Computed values

crystal	symmetry	case	functional	remark	principal ¹⁷⁷Hf hyperfine value (smallest in size) [MHz]	principal ¹⁷⁷Hf hyperfine value (middle in size) [MHz]	principal ¹⁷⁷Hf hyperfine value (largest in size) [MHz]
HfO2	Pca21	Ti on Hf's site next to Y on Hf's site, charge 0, spin 1/2, about C1 symmetry, nucleus: Hf with 7 O at 2.08 to 2.20 Å, 2.13 Å from the atom with the most spin	HSE06	hardly checked against measurements for such a metal; a lower, rearranged state exists; the electron may be partly the host's own; the isotropic part lacks core polarization	-16.3	-16.4	-18.0